| compound | case | functional | remark | result |
|---|---|---|---|---|
| bare CoSi2(111), ending in a Si-Co-Si trilayer | C atom (in C3H9Si; bonded to 3 H and Si; one of 3 alike) of reacted SiHMe3 (split into C3H9Si (on Co) and H (on Co and Si)), coverage 0.91 per nm² | r2SCAN ΔSCF on r2SCAN+rVV10 geometries | its lab check passed, but had no case like this; other products may be lower | core-level C 1s binding energy (from the Fermi level, calibrated to one measured line) 283.01 eV |
| non-crystalline InGaZnO₄ carrying 6.9 OH per nm² of surface | C atom (bonded to 2 C and N) of intact adsorbed aniline, adsorption density 0.86 nm⁻² | r2SCAN ΔSCF on r2SCAN+rVV10 geometries | its lab check passed, but had no case like this; one small patch, and a learned potential made the glass; the surface is metastable, as it has a lower form | core-level C 1s binding energy (from the vacuum level of the adsorbate-free surface, calibrated to one measured line) 291.06 eV |
| clean (001) face of TiSi₂ in the C54 structure | C atom (bonded to 2 F and C, and to Si of the surface) of intact adsorbed hexafluorobutadiene, adsorption density 0.64 nm⁻² | RPBE ΔSCF on r2SCAN+rVV10 geometries | its lab check passed, but had no case like this; the thin slab distorts; the surface is metastable, as it has a lower form; at best metastable, as a reacted form is lower | core-level C 1s binding energy (from the Fermi level, calibrated to one measured line) 288.11 eV |
| Mo(110), with half a layer of O in threefold hollows (2×1) | C atom (bonded to 3 H and C; 2.9 Å above the adsorbate-free surface's top heavy atom) of intact adsorbed AlEt3, coverage 0.89 per nm² | RPBE ΔSCF on r2SCAN+rVV10 geometries | its lab check passed, but had no case like this; at best metastable, as a reacted form is lower | core-level C 1s binding energy (from the Fermi level, calibrated to one measured line) 284.31 eV |